DFT results

O dangling bond (backed by one Al) with added H near the interface of amorphous Al2O3 on monolayer MoS2, 0.3 Å into the amorphous Al2O3 from interface 2
functional: HSE06+D3(BJ)
remark: one site in one model; includes a wider rearrangement of the stack; a lower structure may be missing; a form with H as a separate proton is probably lower; not checked against measurements
binding energy (positive if bound) relative to a free H atom (Fermi level at the VBM of monolayer MoS2): 3.19 eV